First-principles data

Task: estimate the r²SCAN+rVV10 result for MgInAlS4 (Imma).
Answer: theoretical min. direct gap 2.07 eV

Task: estimate the r2SCAN result for MnGeO4 (Cmmm) (temperature: 300) (remark: without scattering by spins).
Answer: highest principal lattice thermal conductivity (LTC) at 300 K from an r2SCAN phonon BTE calculation 65.57 W/m-K, mean κ_lat at 300 K with no phonon–isotope scattering (r2SCAN phonon BTE) 46.90 W/m-K, phononic thermal conductivity κ_ph parallel to the crystallographic a axis at 300 K from the BTE at the r2SCAN level 39.41 W/m-K, component of the lattice thermal conductivity tensor along b at 300 K (DFT-r2SCAN, BTE) 31.07 W/m-K and lattice thermal conductivity along the c axis at 300 K (BTE, r2SCAN) 65.57 W/m-K

Task: estimate the r2SCAN result for Mo3O7F2 (Amm2) (metal: Al, role: anode).
Answer: average discharge voltage to a 0.05 V cutoff vs. Al metal 0.60 V, Al storage capacity down to 0.05 V 2632 mAh/g and volume change on Al uptake down to 0.05 V 82 %

Q: What does r²SCAN+rVV10 give for Ba2AlSbTe5 (Pnma)?
A: The shear modulus G is 15 GPa and the tensile modulus is 37 GPa.

Task: estimate the r2SCAN result for ZnBeTe2 (P3m1).
Answer: bulk modulus B 54 GPa

Task: estimate the r2SCAN result for NiGaSi (F-43m).
Answer: bulk modulus B 150 GPa

Task: estimate the r2SCAN result for YAl2C2 (P-3m1).
Answer: 555 nm reflectivity contrast between light polarizations 37 points

Task: estimate the r²SCAN+D4 result for Cd2Te3I2Br2 (P21/m).
Answer: average volume per atom 34.2 Å3/atom

Q: What does a learned potential, Reuss's bound at 300 K, on a structure that the potential relaxed and DFT didn't give for TaON (P21/c)?
A: The Reuss-averaged bulk modulus B_R at 300 K (ML potential) is 287.9 GPa.

Task: estimate the HSE06 result for AgPa3N4S2 (I-4m2).
Answer: low-frequency dielectric constant 46.6

Task: estimate the HSE06 result for LiCdInP2 (P-4m2).
Answer: assured N_v*K* for holes (HSE06) 1.7, assured hole density-of-states effective mass (HSE06) 0.58 mₑ, HSE06 Fermi surface complexity factor for electrons 0.9, HSE06 electron effective mass along the lightest direction 0.10 mₑ, effective mass m* of electrons along the axis of largest mass from the HSE06 hybrid functional 0.11 mₑ and smallest HSE06-calculated vertical energy difference between the electron band and the next band near the CB edge 0.67 eV

Q: What does r2SCAN give for a (010) slab of CdSbAs (I212121)?
A: The γ_surf is 0.47 J/m2.

Task: estimate the G0W0 from r²SCAN result for NaGeS2 (R-3m).
Answer: band narrowing at E_F from r2SCAN to G0W0 4 %, occupied quasiparticle bandwidth from one-shot GW on r2SCAN 1.33 eV and Z(E_F) from r2SCAN-based G0W0 0.63

Task: estimate the r2SCAN result for LiScPt (F-43m).
Answer: shear modulus G 19 GPa and tensile modulus 53 GPa

Task: estimate the r2SCAN result for Ga2OF4 (P21/c).
Answer: density 5.15 g/cm³, energy relative to the most stable decomposition products 35 meV/atom and cohesive energy per atom 4.39 eV per atom

Task: estimate the r²SCAN with independent particles and HSEsol's gap, where absorption reaches 1 per μm result for ordered Hg0.5Zn0.5As2 (Pc) (gap: own, wavelength: 1064, thickness: 500).
Answer: photon energy at which the absorption coefficient reaches 1 μm⁻¹ 1.35 eV